First-principles data

PET-OMat-S+D3(BJ) (machine-learned potential) predicts that Hf<sub>3</sub>S<sub>5</sub>Te (space group R3) has an incompressibility of 34 GPa.
SevenNet-l3i5 (machine-learned potential) gives VWTi2Si4 (space group Pmm2) an incompressibility of 169 GPa.
PET-MAD-S 1.6 (machine-learned potential) predicts that the beryllium zinc sulfide BeZnS<sub>2</sub> (space group Pmn2<sub>1</sub>) has an incompressibility of 82 GPa.
MACE-MPA-0 (machine-learned potential) predicts that MgIrCuAl (space group F-43m) has an incompressibility of 135 GPa.
DFT-PBEsol gives ScPdAg (space group Cmcm) an incompressibility of 120 GPa.
MACE-MPA-0+D3(BJ) (machine-learned potential) predicts that the copper thallium gallium selenide Cu<sub>2</sub>TlGaSe<sub>4</sub> (space group I-42m) has an incompressibility of 59 GPa.
DFT (r2SCAN) predicts that the strontium aluminum carbide SrAl<sub>2</sub>C<sub>2</sub> (space group P-3m1) has an incompressibility of 122 GPa.
PET-OMAD-S+D3(BJ) (machine-learned potential) predicts that the aluminum scandium gallium nitride Al<sub>2</sub>ScGaN<sub>4</sub> (space group R3m) has an incompressibility of 236 GPa.
hybrid DFT (HSE06) gives the yttrium nickel telluride Y<sub>2</sub>Ni<sub>2</sub>Te (space group P-6m2) an incompressibility of 79 GPa.
When SiO2 (phase not stated) at ambient pressure is measured, the bulk modulus is 38 GPa (silica). DFT (r2SCAN) predicts that silica (SiO<sub>2</sub>) (space group C222<sub>1</sub>) (at p = 6 GPa) has an incompressibility of 53 GPa.
hybrid DFT (HSE06) predicts that KAu<sub>2</sub> intermetallic (space group Imma) has an incompressibility of 40 GPa.
PET-OMat-S (machine-learned potential) predicts that HgCd3ZnTe5 (space group R3m) has an incompressibility of 35 GPa.
PET-MAD-S 1.6+D3(BJ) (machine-learned potential) gives MgZnSi2P4 (space group I-4) an incompressibility of 81 GPa.
rVV10 predicts that Cd<sub>3</sub>GeI<sub>8</sub> (space group R-3m) has an incompressibility of 20 GPa.
HISS predicts that CsBa<sub>2</sub>O<sub>6</sub>At (space group R-3) has an incompressibility of 47 GPa.
DFT-PBEsol gives Mg<sub>2</sub>SeTe (space group R-3m) an incompressibility of 57 GPa.
MACE-MPA-0 (machine-learned potential) predicts that In4C3 (space group R-3m) has an incompressibility of 60 GPa.
PET-OMAD-S (machine-learned potential) gives the sodium lithium vanadium oxide NaLi<sub>2</sub>V<sub>3</sub>O<sub>6</sub> (space group Cm) an incompressibility of 162 GPa.
DFT-PBEsol predicts that Hg4Te3Se (space group P-43m) has an incompressibility of 44 GPa.
DFT-PBEsol predicts that Ru2CoCu (space group R-3m) has an incompressibility of 263 GPa.
PET-OMAD-S (machine-learned potential) gives Hf<sub>2</sub>Sn<sub>2</sub>SeS (space group P4mm) an incompressibility of 113 GPa.
DFT-PBEsol gives NbMo<sub>7</sub> intermetallic (space group P4/mmm) an incompressibility of 267 GPa.
DFT-PBEsol predicts that ScY2AlO6 (space group C2/m) has an incompressibility of 181 GPa.
MACE-MPA-0 (machine-learned potential) predicts that the beryllium cadmium zinc sulfide Be<sub>2</sub>CdZnS<sub>4</sub> (space group P3m1) has an incompressibility of 71 GPa.
DFT-PBEsol predicts that ScPd<sub>4</sub>CuGa<sub>2</sub> intermetallic (space group P4/mmm) has an incompressibility of 162 GPa.
DFT-PBEsol predicts that the lithium lead chloride LiPbCl<sub>3</sub> (space group Pm) has an incompressibility of 12 GPa.
PET-OMAD-S (machine-learned potential) predicts that MgCu<sub>2</sub>SiS<sub>2</sub>TeSe (space group P1) has an incompressibility of 67 GPa.
DFT-PBEsol gives the lanthanum zinc silicide LaZnSi (space group Pmmm) an incompressibility of 82 GPa.
hybrid DFT (HSE06) predicts that Hf3MoRu2 (space group P4/mmm) has an incompressibility of 197 GPa.
HISS gives the hafnium gold sulfide HfAu<sub>3</sub>S<sub>4</sub> (space group P-43m) an incompressibility of 29 GPa.
DFT-PBEsol predicts that V<sub>6</sub>Mo<sub>3</sub>Al<sub>2</sub>Zn intermetallic (space group Immm) has an incompressibility of 197 GPa.
MACE-MPA-0 (machine-learned potential) predicts that KNaMg2As2 (space group P4mm) has an incompressibility of 30 GPa.